{"formula": "triclinic MoPbF₆", "sg": "P-1, #2", "xc": "hybrid DFT (HSE06)", "calculated bandgap [eV]": 2.2}
{"formula": "hexagonal NbSnSe₂", "sg": "P-6m2, #187", "xc": "DFT (r2SCAN)", "total magnetic moment per atom [μB per atom]": 0.0}
{"formula": "Na2ZnSn3", "sg": "Pmc21", "xc": "hybrid DFT (HSE06)", "calculated bandgap [eV]": 0.0}
{"formula": "monoclinic GeV₃O₉", "sg": "Cc, #9", "xc": "r2SCAN+U", "shear elastic modulus [GPa]": 33, "elastic modulus [GPa]": 77}
{"formula": "cubic holmium monosulfide", "sg": "Fm-3m, #225", "xc": "r2SCAN+rVV10", "density ρ [g/cm^3]": 8.05, "density of states at the Fermi level [per eV per atom]": 0.413}
{"formula": "(13-2)-oriented monoclinic Sb₂C₄O₅F₁₂ surface", "sg": "C2/c, #15", "xc": "r2SCAN+D4", "surface formation energy [J/m2]": 0.1}
{"formula": "monoclinic C₅H₁₀N₂F₂", "sg": "C2/c, #15", "xc": "r2SCAN+rVV10", "shear elastic modulus [GPa]": 5, "elastic modulus [GPa]": 14}
{"formula": "monoclinic C₄H₂ON₃ClF₆", "sg": "P2₁/c, #14", "xc": "r2SCAN+D4", "heat of formation [eV atom⁻¹]": -1.1}